DFT results

[r²SCAN-D4//ωB97X-D3(BJ)] gas-phase abstraction by CH3 from Ru(cymene)(tmm), giving Ru(cyclo[C(CH(CH3)2)CHCHC(CH2)CHCH])(tmm) and CH4, cymene: p-cymene, tmm: trimethylenemethane (remark: the same calculation in ωB97M-V missed its lab check on activation energies): activation enthalpy at 298 K relative to the separated reactants on the doublet surface = 31.1 kJ mol⁻¹